Task: estimate the r2SCAN+rVV10 on r2SCAN geometries result for one impact of a neutral 25 eV Cl atom on bare W(110) (incident along the normal, aimed at a point 0.1 Å from the highest W atom, on a line that passes 0.10 Å from W at the top and 1.48 Å from W 2.1 Å below the top, slab at 0 K, at the moment of the greatest force on the projectile) (remark: not checked against measurements; one trajectory, not a mean).
Answer: potential energy referenced to the undisturbed surface and a distant projectile 21.39 eV

Task: estimate the PBEsol on r2SCAN geometries result for one impact of a neutral 25 eV Ar atom on F/Si(100) at a coverage of 13.5 atoms/nm² (starting from the clean p(2×2) buckled-dimer surface) (incident along the normal, on a line that passes 1.99 Å from F 0.9 Å above the top and 1.23 Å from F 0.2 Å below the top, slab at 0 K, at the moment of the greatest force on the projectile) (remark: not checked against measurements; one trajectory, not a mean).
Answer: potential energy referenced to the undisturbed surface and a distant projectile 5.48 eV